Computed values

CH3CH2CH adsorbed on the Rh(111) surface
functional: rev-vdW-DF2
remark: some starts fell apart, so it may be short-lived
shortest C–Rh bond length between adsorbate and surface: 2.01 Å
shortest H–Rh bond length between adsorbate and surface: 1.72 Å
longest C-H bond length in the adsorbate: 1.25 Å
r_max(C–C), adsorbate-internal bonds: 1.53 Å